Within r2SCAN+rVV10, the etch reaction ZrO2(s) + 4 HCOOH(g) → Zr(HCOO)4(g) + 2 H2O(g) of ZrO2(s) (P21/c) is found to have an overall reaction energy per atom removed of 0.58 eV.
Ge_Ga with added H near the a-Al2O3/a-InGa3Zn2O8 interface (2.1 Å into the a-InGa3Zn2O8 from interface 1) was studied in DFT-HSE06 (remark: one site in one model; this method missed its lab check), where its isotropic Ge-73 hyperfine coupling of the atom with the most spin (charge state +1) equals -564.7 MHz.
Within DFT-PBEsol, the clean α-MoO3(010) surface with an adsorbed Rh_2 cluster (most stable cluster geometry obtained, surface reaction not included) (remark: the same calculation in r2SCAN+rVV10 missed its lab check) is found to have a binding energy per atom against isolated adatoms (positive if bound) of 0.33 eV, an energy to detach one atom as an isolated adatom of 0.66 eV, an energy per atom relative to the bulk metal of 2.12 eV and a binding energy per atom against free atoms (positive if bound) of 4.56 eV.
rutile TiO2 ((001) layer strained 25% of the way to a lattice match with RhO2, symmetry P42/mnm, ideal rutile parent-cell axes, a ≤ b) was studied in r2SCAN+rVV10 (remark: not checked against measurements), where its lattice constant a equals 4.556 Å, its lattice constant b equals 4.556 Å, its lattice constant c equals 2.963 Å and its volume per formula unit equals 30.75 Å³.